{"compound": "Ca2Pb4Se3S3", "space_group": "P2/m", "method": "DFT-r2SCAN", "polycrystalline shear wave velocity [km/s]": 2.241, "ΘD (elastic) [K]": 246.8}
{"compound": "Y3Sc3C2", "space_group": "C2/m", "system": "C2/m site ordering, fraction of unlike pairs = 61%", "method": "DFT-PBEsol", "polycrystalline shear wave velocity [km/s]": 3.113, "ΘD (elastic) [K]": 368.8}
{"compound": "mercury tetraborate", "space_group": "Cmcm", "method": "DFT-PBEsol", "polycrystalline shear wave velocity [km/s]": 4.172, "ΘD (elastic) [K]": 682.8}
{"compound": "Li3NpSe4", "space_group": "Fmmm", "method": "DFT-PBEsol", "polycrystalline shear wave velocity [km/s]": 1.941, "ΘD (elastic) [K]": 235.1}
{"compound": "CaMn2NbO6", "space_group": "P1", "method": "DFT-PBEsol", "polycrystalline shear wave velocity [km/s]": 3.284, "ΘD (elastic) [K]": 484.9}
{"compound": "CsLiCdSe2", "space_group": "Cm", "method": "PET-MAD-S 1.6 (machine-learned potential)", "polycrystalline shear wave velocity [km/s]": 1.683, "ΘD (elastic) [K]": 181.0}
{"compound": "InAl3PAs3", "space_group": "Pmm2", "method": "BEEF-vdW", "polycrystalline shear wave velocity [km/s]": 3.104, "ΘD (elastic) [K]": 354.5}
{"compound": "Ba2SrCaTe4", "space_group": "P2/m", "method": "DFT-r2SCAN", "polycrystalline shear wave velocity [km/s]": 2.057, "ΘD (elastic) [K]": 199.7}
{"compound": "Cs2FeF5", "space_group": "P4/mmm", "method": "DFT-PBEsol", "polycrystalline shear wave velocity [km/s]": 1.797, "ΘD (elastic) [K]": 214.6}
{"compound": "BeGePSb", "space_group": "Cc", "method": "DFT-HSE06", "polycrystalline shear wave velocity [km/s]": 3.442, "ΘD (elastic) [K]": 410.8}
{"compound": "Sc2TeSe", "space_group": "Cm", "method": "SevenNet-l3i5 (machine-learned potential)", "polycrystalline shear wave velocity [km/s]": 2.441, "ΘD (elastic) [K]": 284.6}
{"compound": "SnSi4C5", "space_group": "P3m1", "method": "GFN1-xTB (tight binding)", "polycrystalline shear wave velocity [km/s]": 5.419, "ΘD (elastic) [K]": 789.6}